Computed values

the gas-phase reaction Hf(OMe)4(SMe2) → Hf(OMe)4 + Me2S | a collision-limit estimate on CCSD(T)//PBE0-D3(BJ) (remark: not checked against measurements; at the collision or kT/h limit) | log10 of an upper bound on the high-pressure rate constant in s⁻¹ (200 °C): 13.0
melt-quenched amorphous InGaZnO4 (quench rate 270 K/ps), O atom (bonded to 1 In and 2 Zn at 1.93 to 2.17 Å), defect-free, quenched sample 4 | DFT (r2SCAN) (remark: such values missed their lab check; a learned potential made the glass) | quadrupole coupling C_Q of ¹⁷O: -3.27 MHz | field-gradient asymmetry η: 0.79
Ca+Mo co-substituted HfO2 with the tetragonal P42/nmc structure (cation-site fractions: 6.25% Ca, 6.25% Mo), stress-free, one quasi-random Hf28Ca2Mo2O64 cell | r2SCAN+rVV10 (remark: the tetragonal cell is distorted, and is tetragonal only on average) | volume per cation site: 33.41 Å³
the gas-phase reaction Si(nPr)(OMe)3 → SiH(OMe)3 + propene | transition-state theory on ωB97M-V//PBE0-D3(BJ) (remark: not checked against measurements) | log10 of the high-pressure rate constant in s⁻¹ (200 °C): -23.6 | log10 of the high-pressure rate constant in s⁻¹ (300 °C): -17.2 | log10 of the high-pressure rate constant in s⁻¹ (400 °C): -12.7
CH2NCHC(ads) on CoSi(100) with Co/Si termination | rev-vdW-DF2 (remark: this method missed its lab check) | formation energy (against CH4(g), NH3(g) and H2(g)): 4.03 eV
amorphous SiO2 with 4.1 OH per nm², reaction Mo(C6H6)2 → Mo(C6H6)* + C6H6, 1.45 nm² cell | optB88-vdW//r2SCAN+rVV10 (remark: not checked against measurements; a structure isn't fully relaxed; one patch of a glass that a learned potential made; the slab has a lower form) | reaction energy (from the separated reactants to the separated products): 2.01 eV
polar orthorhombic (Pca21) Hf0.5Zr0.5O2 with Ti on 6.25% of the cation sites, stress-free, one quasi-random Hf15Zr15Ti2O64 cell, single domain, axis 1 the long one and 3 along the polarization as counted from fluorite | DFT (r2SCAN) (remark: not checked against measurements) | elastic constant C11: 295 GPa | elastic constant C22: 381 GPa | elastic constant C33: 377 GPa | elastic constant C23: 113 GPa | elastic constant C13: 70 GPa | elastic constant C12: 103 GPa
fluorinated wurtzite ZnO(10-10), with 11.9 F per nm², ligand transfer F* + AlCl(CH3)2 → Cl* + AlF(CH3)2, which hands Cl to a top Zn atom (originally bonded to 4 F and 1 O), 1.34 nm² cell | r2SCAN+rVV10 (remark: the surface is metastable, as it has a lower form) | zero-point correction to the activation barrier (from the adsorbed state): 0.00 eV | zero-point correction to the transition-state energy (relative to the separated reactants): 0.04 eV | zero-point correction to the adsorption energy before reaction: 0.04 eV | zero-point correction to the reaction energy (from the separated reactants to the separated products): 0.00 eV